Computed values

[linear response in PBEsol] cubic YbLa3 (Pm-3m): λe-ph = 0.94
[linear response in PBEsol] D019 Cd3Mg: λe-ph = 0.36; vs measured: electron–phonon coupling constant = 0.33 (ordered hcp, approximate, from point-contact EPI function, point-contact spectroscopy)
[linear response in PBEsol] cubic Tc4W3Zr (Im-3m): λe-ph = 0.72
[linear response in PBEsol] SrCuGe3 (I4mm): λe-ph = 0.38